| crystal | space group | system | theory | remark | ΔEf [eV] |
|---|---|---|---|---|---|
| PdHfSi | Pnma | neutral interstitial Pd (Pd_i), 24-atom cell, from the pure elements | r²SCAN+D3(BJ)-ATM | - | 4.51 |
| YLaO3 | P-6m2 | neutral Y antisite on the La site (Y_La), 45-atom cell, from the pure elements | HSE | doubtful: it includes the strain energy of another functional's geometry | -0.40 |
| Hf2Pt2S3Se5 | - | neutral Se vacancy (site 2 of 3) in a sheet, 36-atom cell, from the pure elements | SevenNet-l3i5 (machine-learned potential) | - | 0.92 |
| Sn3GeSi10 | R3m | neutral Si vacancy (site 4 of 10), 42-atom cell, from the pure elements | PET-OMat-S (machine-learned potential) | doubtful: a label or description may not fit the structure that was computed | 3.24 |
| Pb7S5SeTe | Cm | neutral Cu interstitial (Cu_i), 42-atom cell, from the pure elements | MACE-MPA-0 (machine-learned potential) | - | 0.66 |
| Al6NAsSb4 | C2 | neutral Sb vacancy (V_Sb) (site 1 of 4), 36-atom cell, from the pure elements | PBEsol+D3(BJ) | doubtful: it includes the strain energy of another functional's geometry | 2.08 |
| NbWMo2Si8 | I4/mmm | neutral Nb-on-Mo antisite, 24-atom cell, from the pure elements | r²SCAN | - | 0.17 |
| InZr2ScN | P4/mmm | neutral Sc antisite on the Zr site (Sc_Zr), 30-atom cell, from the pure elements | r²SCAN+rVV10 | - | -0.61 |